* bare W(110), HfI4 adsorbed on a full inhibitor layer of butanethiol (bound by BuSH → C4H9* + S* + ½ H2; 2.7 per nm²), less one molecule per cell,, 1.48 nm² cell, gas at 10 Pa: transition-state theory on optB88-vdW//r2SCAN+rVV10 (remark: not checked against measurements; with estimated vibrations) base-10 logarithm of the equilibrium fractional coverage of the intact adsorbate at 250 °C, without reactions 0.0
* bare (111) face of copper, tetrakis(tert-butoxo)hafnium adsorbed on a full inhibitor layer of acetic acid (bound by AcOH → C2H3O2* + ½ H2; 6.7 per nm²), less one molecule per cell,, 1.48 nm² cell, gas at 10 Pa: transition-state theory on optB88-vdW//r2SCAN+rVV10 (remark: not checked against measurements; with estimated vibrations) base-10 logarithm of the equilibrium fractional coverage of the intact adsorbate at 250 °C, without reactions -7.4
* amorphous HfO2 surface with an OH density of 6.7 nm⁻², tetrakis(dimethylamido)hafnium adsorbed on a full inhibitor layer of pyrrole (bound by pyrrole + OH* → C4H4N* + H2O; 3.3 per nm²), less one molecule per cell,, 1.19 nm² cell, gas at 10 Pa: transition-state theory on optB88-vdW//r2SCAN+rVV10 (remark: not checked against measurements; one patch of a glass that a learned potential made; with estimated vibrations) base-10 logarithm of the equilibrium fractional coverage of the intact adsorbate at 250 °C, without reactions -2.5
* β-Si3N4(0001) with 6.0 × 10¹⁴ cm⁻² OH and 6.0 × 10¹⁴ cm⁻² NH, 3-hexyne adsorbed, 1.50 nm² cell, gas at 10 Pa: transition-state theory on HSE06-D3(BJ)//r2SCAN+rVV10 (remark: not checked against measurements; the slab has a lower form) base-10 logarithm of the equilibrium fractional coverage of the intact adsorbate at 250 °C, without reactions -7.1
* amorphous Ta2O5 surface with an OH density of 4.7 nm⁻², H2O adsorbed on a full inhibitor layer of (dimethylamino)trimethylsilane (bound by SiMe3(NMe2) + H* → SiC3H9* + C2H7N; 3.9 per nm²), 1.27 nm² cell, gas at 10 Pa: transition-state theory on r2SCAN+rVV10 (remark: this method missed its lab check on layers' densities and losses; one patch of a glass that a learned potential made; the slab has a lower form) base-10 logarithm of the equilibrium fractional coverage of the intact adsorbate at 250 °C, without reactions -5.2
* bare Ru(0001), tetrakis(ethylmethylamido)hafnium adsorbed on a full inhibitor layer of 3-hexyne (bound by hexyne → C6H9* + ½ H2; 3.2 per nm²), less one molecule per cell,, 1.57 nm² cell, gas at 10 Pa: transition-state theory on rev-vdW-DF2//r2SCAN+rVV10 (remark: not checked against measurements; with estimated vibrations) base-10 logarithm of the equilibrium fractional coverage of the intact adsorbate at 250 °C, without reactions -11.5
* bare TiN(100), RuO4 adsorbed on a full inhibitor layer of thiophene (bound by thiophene → C4H3S* + ½ H2; 3.9 per nm²), less one molecule per cell,, 1.78 nm² cell, gas at 10 Pa: transition-state theory on rev-vdW-DF2//r2SCAN+rVV10 (remark: not checked against measurements; its electronic state is in doubt; with estimated vibrations) base-10 logarithm of the equilibrium fractional coverage of the intact adsorbate at 250 °C, without reactions 0.0
* Ge(100)-(2×1) with H-Ge-Ge-H surface dimers (one H per dimer atom), BCl3 adsorbed, 1.28 nm² cell, gas at 10 Pa: transition-state theory on rev-vdW-DF2//r2SCAN+rVV10 (remark: not checked against measurements) base-10 logarithm of the equilibrium fractional coverage of the intact adsorbate at 250 °C, without reactions -10.2
* methylated a-SiO2 (SiOCH model) with 2.8 Si-CH3 and 1.4 OH per nm², HfI4 adsorbed, 1.45 nm² cell, gas at 10 Pa: transition-state theory on ωB97M-V//r2SCAN+rVV10 (remark: not checked against measurements; one patch of a glass that a learned potential made; the slab may have a lower form) base-10 logarithm of the equilibrium fractional coverage of the intact adsorbate at 250 °C, without reactions -3.8
* AlN(0001), with NH2 on three in four of the top Al atoms and NH3 on the rest, carrying the product of Ru(tmm)(CO)3 → Ru(tmm)(CO)2* + CO, H2 adsorbed, 1.00 nm² cell, gas at 10 Pa: transition-state theory on HSE06-D3(BJ)//r2SCAN+rVV10 (remark: not checked against measurements; the polar slab has an unscreened field; the precursor's own reaction is doubtful) base-10 logarithm of the equilibrium fractional coverage of the intact adsorbate at 250 °C, without reactions -7.0
* amorphous Al2O3 with 7.2 OH per nm², trimethylindium adsorbed, 1.11 nm² cell, gas at 10 Pa: transition-state theory on r2SCAN+rVV10 (remark: not checked against measurements; includes a surface proton's move; one patch of a glass that a learned potential made; the slab has a lower form) base-10 logarithm of the equilibrium fractional coverage of the intact adsorbate at 250 °C, without reactions -2.2
* Mo native oxide, modeled as a-MoO3 with 4.1 OH/nm², HfCl4 adsorbed on a full inhibitor layer of butylphosphonic acid (bound by BuPO3H2 + OH* → PC4H10O3* + H2O; 3.4 per nm²), 1.46 nm² cell, gas at 10 Pa: transition-state theory on HSE06-D3(BJ)//r2SCAN+rVV10 (remark: not checked against measurements; a structure isn't fully relaxed; one patch of a glass that a learned potential made; with estimated vibrations) base-10 logarithm of the equilibrium fractional coverage of the intact adsorbate at 250 °C, without reactions -1.3
* amorphous TiO2 surface with an OH density of 4.1 nm⁻², tetrakis(dimethylamido)hafnium adsorbed on a full inhibitor layer of bis(dimethylamino)dimethylsilane (bound by SiMe2(NMe2)2 + H* → SiC4H12N* + C2H7N; 2.0 per nm²), less one molecule per cell,, 1.46 nm² cell, gas at 10 Pa: transition-state theory on rev-vdW-DF2//r2SCAN+rVV10 (remark: not checked against measurements; one patch of a glass that a learned potential made; with estimated vibrations) base-10 logarithm of the equilibrium fractional coverage of the intact adsorbate at 250 °C, without reactions -4.3
* m-ZrO2(-111) hydroxylated with 4.5 bridging OH nm⁻², tetrakis(dimethylamido)hafnium adsorbed on a full inhibitor layer of trimethoxy(propyl)silane (bound by Si(nPr)(OMe)3 + H* → SiC5H13O2* + CH4O; 2.3 per nm²), 1.33 nm² cell, gas at 10 Pa: transition-state theory on optB88-vdW//r2SCAN+rVV10 (remark: not checked against measurements; with estimated vibrations) base-10 logarithm of the equilibrium fractional coverage of the intact adsorbate at 250 °C, without reactions -8.4
* bare C54-TiSi2(001), tricarbonyl(trimethylenemethane)ruthenium adsorbed on a full inhibitor layer of acetylacetone (enol) (bound by Hacac → C5H7O2* + H*; 2.6 per nm²), less one molecule per cell,, 1.57 nm² cell, gas at 10 Pa: transition-state theory on optB88-vdW//r2SCAN+rVV10 (remark: not checked against measurements; the slab has a lower form; with estimated vibrations) base-10 logarithm of the equilibrium fractional coverage of the intact adsorbate at 250 °C, without reactions -0.3
* model native oxide of W: a-WO3, 4.1 OH nm⁻², bis(ethylcyclopentadienyl)ruthenium adsorbed on a full inhibitor layer of bis(dimethylamino)dimethylsilane (bound by SiMe2(NMe2)2 + 2 H* → SiC4H13N* + C2H7N; 2.0 per nm²), 1.46 nm² cell, gas at 10 Pa: transition-state theory on rev-vdW-DF2//r2SCAN+rVV10 (remark: not checked against measurements; one patch of a glass that a learned potential made; with estimated vibrations) base-10 logarithm of the equilibrium fractional coverage of the intact adsorbate at 250 °C, without reactions -8.4
* Cu2O(100) with 5.6 bridging OH/nm² (model of native copper oxide), tetrakis(dimethylamido)hafnium adsorbed on a full inhibitor layer of aniline (bound by aniline + OH* → C6H6N* + H2O; 4.2 per nm²), 1.43 nm² cell, gas at 10 Pa: transition-state theory on HSE06-D3(BJ)//r2SCAN+rVV10 (remark: not checked against measurements; with estimated vibrations) base-10 logarithm of the equilibrium fractional coverage of the intact adsorbate at 250 °C, without reactions -8.8
* bare (110) face of molybdenum, bis(ethylcyclopentadienyl)ruthenium adsorbed on a full inhibitor layer of 3-hexyne (bound by hexyne → C6H9* + ½ H2; 3.3 per nm²), 1.54 nm² cell, gas at 10 Pa: transition-state theory on r2SCAN+rVV10 (remark: not checked against measurements; with estimated vibrations) base-10 logarithm of the equilibrium fractional coverage of the intact adsorbate at 250 °C, without reactions -7.4